Calculated properties

PET-OMat-S (machine-learned potential) predicts that TaMo6 (R-3, No. 148) has a wavenumber of the lowest-lying optical phonon at the Brillouin zone centre (negative if imaginary) of 133.6 1/cm.